- Hf4PtZn (C2/m): r²SCAN formation energy -0.5 eV per atom
- CuPt-ordered AlGaAs2, uniaxial [1-100] strain of +3%: GW (G₀W₀@PBE) calculated smallest direct gap 1.165 eV
- WVHf2Si4 (Pmmm): GGA-PBE formation energy -0.2 eV per atom
- GaInN2 (Cm), sheared by +5.4% between the [100] and [010] axes: GGA-PBEsol mean electron effective mass 0.06 electron masses
- MoTe2, 2D form: r²SCAN ionization potential 5.1 eV
- SnGeHf2O8 (Cmm2), at 4 GPa: r²SCAN hole mass (harmonic mean over directions) 1.827 m_e
- MgCaOS (Pm), ordered Pm structure with 67% unlike-atom pairs: GGA-PBEsol (remark: doubtful: the cells may differ in a second way, such as a distortion that only some of them made, so their differences needn't come from the stated change) volume 17 Å³ per atom
- TaAlSe2Te2, 2D form, +3% uniaxial strain along the shortest lattice vector: GGA-PBE density of states within about 0.2 eV of the Fermi level 0.245 states/eV per atom, uniaxial stress, positive in tension 0.127 N/m